Simulation summary

When thermal ALD of CoSi2 on Si-terminated CoSi2(111) from Co(iPr-amd)2, then Si2Cl6, then H2 (doses: 10 Pa for 2 s then 100 Pa for 10 s then 100 Pa for 10 s, with 5 s purges, iPr-amd: N,N'-diisopropylacetamidinate) is calculated with a mean-field microkinetic model on rev-vdW-DF2 (worse than guessing on published processes) (remark: this model missed its lab check; growth from the precursor alone may be false; the precursor already loosens a ligand as it lands; the model has no sink for the precursor's carbon, so any that stays limits growth; saturation is unsure, as dense layers rebuild the surface; no growth of CoSi2, with solid C favoured; that may be false, as this functional puts deposition too far uphill), the net Co GPC at 100 °C is 0.00 atoms/nm² and the net Si GPC at 100 °C is 0.00 atoms/nm². We ran a mean-field microkinetic model on optB88-vdW//rev-vdW-DF2 (worse than guessing on published processes) on thermally activated atomic layer deposition of CoSi on (100)-oriented, Co/Si-terminated CoSi via alternating pulses of Co(acac)3 (first) and Si3H8 (second) (doses: 10 Pa for 2 s then 100 Pa for 10 s, with 5 s purges, acac: acetylacetonate) (remark: this model missed its lab check; the model has no sink for the precursor's carbon, so any that stays limits growth; no growth of CoSi, with solid C favoured; that may be false, as this functional puts deposition too far uphill) and found that its net Co GPC at 400 °C is 0.00 atoms/nm² and its net Si GPC at 400 °C is 0.0090 atoms/nm².